Computed values

With transition-state theory on HSE06-D3(BJ)//r2SCAN+rVV10 with a CCSD(T) cluster correction, we obtain for the etch step (*O)(*Si)(*SiF)SiF + HF(g) → (*O)(*Si)SiF2 + *SiHF (HF breaking the Si-Si dimer bond; O inserted in one of its back bonds) on Si(100)-(2×1), with one F on each dimer atom (1.18 nm² cell) (remark: r2SCAN+rVV10 missed its lab check on barriers) a log10 of the rate of crossing the barrier in s⁻¹ (from the gas at 1 Torr, per free site, 25 °C) of -21.9, a log10 of the rate of crossing the barrier in s⁻¹ (from the gas at 1 Torr, per free site, 250 °C) of -11.1, a log10 of the rate of crossing the barrier in s⁻¹ (from the gas at 1 Torr, per free site, 600 °C) of -5.3, a log10 of the rate constant of crossing the barrier in s⁻¹ (from the adsorbed state, 25 °C) of -17.2, a log10 of the rate constant of crossing the barrier in s⁻¹ (from the adsorbed state, 250 °C) of -4.7 and a log10 of the rate constant of crossing the barrier in s⁻¹ (from the adsorbed state, 600 °C) of 1.9.

With transition-state theory on HSE06-D3(BJ)//r2SCAN+rVV10, we obtain for tris(dimethylamino)(methyl)silane adsorbed on amorphous Al2O3 surface with an OH density of 7.2 nm⁻² (at a gas pressure of 10 Pa, in a 1.11 nm² simulation cell) (remark: not checked against measurements; one patch of a glass that a learned potential made; the slab has a lower form) a log10 of the equilibrium fractional coverage by the intact molecule, ignoring reactions (250 °C) of -8.2.

With HSE06 ΔSCF on r2SCAN+rVV10 geometries, we obtain for an F atom (bonded to C, and to Hf of the surface) of intact adsorbed hexafluoroacetylacetone (enol) on HfO2(-111) (monoclinic, hydroxylated, 2.3 terminal OH nm⁻² + 2.3 bridging OH nm⁻²) (adsorption density 0.76 nm⁻²) (remark: its lab check passed, but had no case like this; at best metastable, as a reacted form is lower; a bond of the surface opens) a core-level F 1s binding energy (from the vacuum level of the adsorbate-free surface, calibrated to one measured line) of 693.06 eV.

With a mean-field microkinetic model on rev-vdW-DF2 (worse than guessing on published processes), we obtain for thermal RhSi ALD (first pulse: [RhCl(PF3)2]2, second pulse: Si2H6, substrate: Si-terminated RhSi(011), prototype: MnP, axes: b < a < c) (doses: 10 Pa for 2 s then 100 Pa for 10 s, with 5 s purges) (remark: this model missed its lab check; growth from the precursor alone may be false; some by-products' volatility is assumed; saturation is unsure, as dense layers rebuild the surface; the precursor may go on decomposing, so the real window may end far lower; the film may be impure; a dose's limit may be the assumed depth at some temperatures) a lowest temperature of the ALD window (scanned from 50 to 400 °C) of 225 °C and a highest temperature of the ALD window (scanned from 50 to 400 °C) of 375 °C.

With transition-state theory on rev-vdW-DF2 on r2SCAN+rVV10 geometries, we obtain for one H2 molecule in a-Nb2O5 (remark: not checked against measurements; a learned potential made the glass; uncertain by an order of magnitude or more; a real film may be far more permeable) a log10 of the permeability in mol/(m s Pa) (dilute gas, 25 °C, median over 5 cells) of -27.9, a log10 of the permeability in mol/(m s Pa) (dilute gas, 200 °C, median over 5 cells) of -22.4 and a log10 of the permeability in mol/(m s Pa) (dilute gas, 400 °C, median over 5 cells) of -19.7.

Calculations on the reaction RhCp(CO)2* → Rh(cyclo[CCHCHCHCH])(CO)2* + H* on Rh(111) precovered with 12.7 H per nm² (1.57 nm² cell) with harmonic transition-state theory on RPBE//rev-vdW-DF2 (remark: may be too fast, as any rise to the separated fragments isn't counted) yield a log10 of the forward rate constant in s⁻¹ (200 °C) of -0.7, a log10 of the forward rate constant in s⁻¹ (300 °C) of 1.7, a log10 of the forward rate constant in s⁻¹ (400 °C) of 3.4 and a log10 of the reaction probability per collision from the gas (300 °C, if the layer doesn't block it) of -11.1.

Calculations on a Zn atom (bonded to 4 O; 2.60 Å from the defect) at interstitial H (charge +1; as a hydroxyl; nearest metals Zn at 2.3 Å, Zn at 2.6 Å, Zn at 2.6 Å, In at 2.7 Å and In at 2.8 Å) in amorphous In-Ga-Zn oxide (In:Ga:Zn = 1:1:2) with r²SCAN (remark: such values missed their lab check; a learned potential made the glass) yield a quadrupole coupling C_Q of ⁶⁷Zn of -25.0 MHz and a field-gradient asymmetry η of 0.58.

Calculations on the gas-phase reaction CH3C(O)OH + cyclo[NHSiH2NHSiH2] → CH3C(O)OSiH2NHSiH2NH2 (second reactant: a molecular model of a silazane ring of two Si; surface modeled: silicon nitride) with ωB97X-D3(BJ) yield a H-O distance (reacting bond in the first reactant) of 0.97 Å and a H-O Mayer bond order (reacting bond in the first reactant) of 0.95.

Calculations on the band of the scissor of NH2 bonded to Si (2 modes per cell) at the reacting site after the step N-H* + HfCp(NMe2)3 → N-Hf(C5H5)(NMe2)2* + HNMe2 on NH2/NH-terminated β-Si3N4(0001) (6.0 NH2 nm⁻², 6.0 NH nm⁻²) (lateral cell size 1.5 nm²) with GGA-PBEsol (remark: not checked against measurements; the product may have lower forms; rough, from few k-points) yield an infrared intensity (per cell, summed over both in-plane directions) of 43 km/mol.

Calculations on As on Mg's site in MgO (Fm-3m) (with the pure elements as reservoirs) with rev-vdW-DF2 with HSE06 band edges (remark: not checked against measurements) yield a formation energy with Fermi level in mid gap of 5.69 eV and a most stable charge with Fermi level in mid gap of 1 e.

With HSE06 on r2SCAN geometries, we obtain for an O atom (bonded to 3 Ga; 2.99 Å from the defect) at an O vacancy holding one H (charge -1; as H on metal; the missing O was bonded to 3 Ga; nearest metals Ga at 1.5 Å, Ga at 1.7 Å, Ga at 2.2 Å, Ga at 2.9 Å and Ga at 3.4 Å) in amorphous Ga2O3 (remark: such values missed their lab check; a learned potential made the glass; metals trap two of the electrons, and in HSE06 such forms are almost never as stable as charge +1; includes a lasting rearrangement of the glass) a quadrupole coupling C_Q of ¹⁷O of 3.53 MHz.

With r²SCAN, we obtain for the Y(Si) defect in zincblende Si0.5Ge0.5 (ordered alloy, q = -1) (remark: leaves out electrons in basins with no nucleus) a Bader charge of Ge (one atom 1.4 Å from the defect's centre) of -0.39 e, a Bader charge of Si (mean over 3 atoms 2.5 Å from the defect's centre) of 0.11 e, a Bader charge of Ge (one atom 3.8 Å from the defect's centre) of -0.57 e, a Bader charge of Ge (mean over 2 atoms 3.9 Å from the defect's centre, the lower in value of 2 sorts there) of -0.59 e, a Bader charge of Ge (mean over 2 atoms 3.9 Å from the defect's centre, the higher in value of 2 sorts there) of -0.37 e and a Bader charge of Ge (mean over 3 atoms 4.0 Å from the defect's centre) of -0.26 e.

With LAK on r2SCAN geometries, we obtain for an O atom (bonded to 1 In and 2 Ga; to 2 In and 1 Ga without the defect; 3.79 Å from the defect) at an O vacancy holding one H (charge +1; as H on metal; the missing O was bonded to 1 In, 1 Ga and 2 Zn; nearest metals Zn at 1.9 Å, Zn at 2.0 Å, Ga at 2.9 Å, Ga at 3.0 Å and In at 3.7 Å) in amorphous 4:2:3 indium-gallium-zinc oxide (remark: such values missed their lab check; a learned potential made the glass; includes a lasting rearrangement of the glass) a quadrupole coupling C_Q of ¹⁷O of 3.88 MHz.

With r2SCAN+rVV10, we obtain for an unsupported (210) thin film of brookite-phase TiO2 with 4 cation layers (Miller indices referred to a 9.2 × 5.4 × 5.1 Å cell, clean surface) (remark: not checked against measurements) a mean bond length in cation layer 1 (counted from the surface, mean of both faces) of 1.912 Å and a mean bond length in cation layer 2 (counted from the surface, mean of both faces) of 1.940 Å.

Calculations on the complex of one H2 molecule with a free-standing hexagonal BN monolayer whose pore (one missing six-atom ring) is lined by 6 H atoms, one per rim atom (at the TS for diffusion through the layer) with r2SCAN+rVV10 yield a widening of the opening (mean in-plane move of the nearest atoms away from the guest) of 0.07 Å, a largest displacement of an atom of the sheet of 1.16 Å, a deformation energy of the sheet of 0.25 eV and a net spin moment of 0.00 μB.

Calculations on the reaction Si2H6* → SiH3SiH2* + H* on Si-terminated HfSi(210) (axes b < c < a) with harmonic transition-state theory on r2SCAN+rVV10//rev-vdW-DF2 (remark: the same calculation in rev-vdW-DF2 missed its lab check on barriers) yield a log10 of the forward rate constant in s⁻¹ (200 °C) of 11.0, a log10 of the forward rate constant in s⁻¹ (300 °C) of 11.4, a log10 of the forward rate constant in s⁻¹ (400 °C) of 11.8, a log10 of the backward rate constant in s⁻¹ (300 °C, per site at unit coverages) of 6.6 and a log10 of the reaction probability per collision from the gas (300 °C) of 0.0.

With r2SCAN+rVV10, we obtain for the reaction Si-C + H2O → Si-OH + H-C of one molecule with one Si-C bond in amorphous SiOCN with 11% H (modelled as Si40O40N18C10H14) (at one 1.86 Å bond picked as typical, with the attacked Si bonded to 2 O, 1 N and 1 C, and the leaving C to 2 H and 2 Si at angles of 109°, 110° and 112° to the bond, with the molecule beside it, before it reacts) (remark: the glass is a bond-switching model) a Bader charge of the attacked Si of 3.12 e, a Bader charge of the leaving C of -1.47 e, a Bader charge of the molecule's O of -1.30 e and a Bader charge of the transferred H of 0.64 e.

With transition-state theory on HSE06-D3(BJ)//r2SCAN+rVV10, we obtain for RuO4 adsorbed on a full inhibitor layer of butyl(dimethylamino)dimethylsilane (bound by SiMe2(nBu)(NMe2) + H* → SiC6H15* + C2H7N; 0.7 per nm²) on methylated amorphous SiO2 (a model of SiOCH), with 2.8 Si-CH3 and 1.4 OH per nm² (1.45 nm² cell) (remark: not checked against measurements; one patch of a glass that a learned potential made; the slab may have a lower form; with estimated vibrations) a Arrhenius activation energy of molecular desorption (250 °C) of 0.40 eV, a log10 of the rate constant of molecular desorption in s⁻¹ (150 °C) of 10.6, a log10 of the rate constant of molecular desorption in s⁻¹ (250 °C) of 11.5 and a log10 of the rate constant of molecular desorption in s⁻¹ (350 °C) of 12.1.

Calculations on the transformation of CH3C(O)OOH plus SiH(OH)(CH3)(SiH3) into CH3COOH plus Si(OH)2(CH3)(SiH3) under aqueous conditions (undissociated species, c = 1 mol/L, pure H2O as implicit solvent only) with PBE0-D3(BJ)/SMD//B3LYP-D4 (remark: checked against only a few measurements) yield a Gibbs energy of reaction at 25 °C of -435.5 kJ/mol.

Calculations on O-site N in amorphous In-Zn mixed oxide ([In]:[Zn] = 1:1) (O site with nearest neighbors before doping at 1.93, 1.95, 2.18 Å (Zn) and 2.05 Å (In), EC − EF = 0, energies referred to ½N2 and ½O2) with HSE (remark: a learned potential made the glass; not checked against measurements, and a related check on crystals missed; one site in one model) yield a formation energy (charge +1) of 5.14 eV and a formation energy (charge -1) of 4.35 eV.

Calculations on the gas-phase DI channel e⁻ + AlH(OH) → 2e⁻ + Al(OH)⁺ + H with PBE0-D3(BJ)//ωB97X-D3(BJ) (remark: not checked against measurements) yield a thermochemical threshold energy at 0 K of 10.40 eV.

With a collision-limit estimate on ωB97M-V//PBE0-D3(BJ), we obtain for the gas-phase reaction PF5 → PF4 + F (remark: not checked against measurements) a log10 of an upper bound on the high-pressure rate constant in s⁻¹ (200 °C) of -41.5, a log10 of an upper bound on the high-pressure rate constant in s⁻¹ (300 °C) of -31.0 and a log10 of an upper bound on the high-pressure rate constant in s⁻¹ (400 °C) of -23.7.

With r²SCAN, we obtain for an In atom (with a share of the trapped electrons; neighbours O at 2.15, 2.27, 2.36 and 2.39 Å; nearest metal Zn at 2.91 Å; 2.65 Å from the defect) at interstitial H (charge -1; as a hydroxyl; nearest metals Zn at 2.3 Å, Zn at 2.5 Å, In at 2.6 Å, In at 2.6 Å and In at 2.9 Å) in amorphous In-Ga-Zn oxide (In:Ga:Zn = 3:1:2) (remark: such values missed their lab check, which had only other elements; a learned potential made the glass; it may ionize in a larger cell; metals trap two of the electrons, and in HSE06 such forms are almost never as stable as charge +1) a quadrupole coupling C_Q of ¹¹⁵In of -201 MHz and a field-gradient asymmetry η of 0.43.

With r2SCAN + T-matrix and Boltzmann transport, we obtain for Si on In's site in zinc-blende InP (F-43m) (charge +1, no free-carrier scattering, 1e20 defects/cm³) (remark: this method missed its lab check on dopants that give free carriers) a lattice thermal conductivity at 300 K (with only the defect's mass change) of 35.7 W/(m K).

Calculations on the etch reaction CuCl2(s) + NMe3(g) → CuCl2(NMe3)(g) of bulk solid phase of CuCl2 (C2/m) with RPBE//r2SCAN+rVV10 (remark: only r2SCAN+rVV10 has a lab check's verdict) yield an overall reaction energy per atom removed of -0.30 eV.

Calculations on vanadium incorporated on the In sublattice in c-indium oxide (global-minimum configuration found for each charge state) with r²SCAN (remark: not checked against measurements) yield a relaxation volume (charge +2, Fermi level at the valence band top) of -5.9 Å³, a relaxation volume (charge +2, Fermi level at the conduction band bottom) of 4.9 Å³, a slope of the formation energy with tensile biaxial strain in the (001) plane (charge +2, Fermi level at the valence band top, minimum over orientations) of 39 meV/%, a slope of the formation energy with tensile biaxial strain in the (001) plane (charge +2, Fermi level at the valence band top, maximum over orientations) of 76 meV/%, a slope of the formation energy with tensile strain under uniaxial stress along [110] (charge +2, Fermi level at the valence band top, minimum over orientations) of -10 meV/% and a slope of the formation energy with tensile strain under uniaxial stress along [110] (charge +2, Fermi level at the valence band top, maximum over orientations) of 37 meV/%.

Calculations on Si on Al's site in Al (Fm-3m) with r²SCAN (remark: the same calculation in PBEsol missed its lab check) yield a relaxation volume of -2.5 Å³, a slope of the formation energy with tensile biaxial strain in the (111) plane of 17 meV/% and a slope of the formation energy with tensile strain under uniaxial stress along [100] of 5 meV/%.

With HSE06 + Boltzmann transport with a constant mean free path, we obtain for Pd2LaGe2 (I4/mmm, no. 139) (crystal structure from r2SCAN) (remark: the same calculation in r2SCAN missed its lab check) an apparent carrier density from the size of the mean Hall coefficient at 295 K of 7.27 ×10²² cm⁻³ and a Hall mobility at 295 K per nm of mean free path of 0.696 cm²/(V s).

Calculations on polar orthorhombic (Pca21) Hf0.5Zr0.5O2 with Y on 6.25% of the cation sites and compensating vacancies on 1.56% of the O sites ((111)-oriented film at +1% epitaxial strain, biaxial, one Hf15Zr15Y2O63 special quasirandom structure, uniform switching in which polar layers become spacers and vice versa) with r²SCAN (remark: not checked against measurements) yield a switching barrier of 39.4 meV per formula unit, an energy of the reversed state relative to the start, with the dopants left in place of 12.1 meV per formula unit and a spontaneous polarization (half the charge switched along c) of 44.0 μC/cm².

With r2SCAN+rVV10, we obtain for bismuth-doped HfO2, monoclinic P21/c polymorph, 12.5% cation-site substitution, 3.12% of O sites vacant as compensation (stress-free, Hf28Bi4O62 SQS supercell, one configuration) a mean Bader charge of Bi of 1.97 e, a mean Bader charge of Hf of 2.72 e and a mean Bader charge of O of -1.36 e.

With harmonic transition-state theory on r2SCAN+rVV10//rev-vdW-DF2, we obtain for the surface reaction CH2CO_ads → CH2_ads + CO_ads over W(110) (remark: the same calculation in rev-vdW-DF2 missed its lab check on barriers) a log10 of the forward rate constant in s⁻¹ (200 °C) of 6.7, a log10 of the forward rate constant in s⁻¹ (300 °C) of 7.8, a log10 of the forward rate constant in s⁻¹ (400 °C) of 8.6, a log10 of the backward rate constant in s⁻¹ (300 °C, per site at unit coverages) of 3.5 and a log10 of the reaction probability per collision from the gas (300 °C) of 0.0.

With HSE06 on r2SCAN geometries, we obtain for an In atom (bonded to 6 O; 2.56 Å from the defect) at interstitial H (charge -1; as a hydroxyl; nearest metals In at 2.6 Å, In at 2.7 Å, In at 2.9 Å, Ga at 3.1 Å and In at 3.3 Å) in amorphous InGaZnO4 of low density (5.53 g/cm³) (remark: such values missed their lab check, which had only other elements; a learned potential made the glass; metals trap two of the electrons, and in HSE06 such forms are almost never as stable as charge +1) a quadrupole coupling C_Q of ¹¹⁵In of -167 MHz.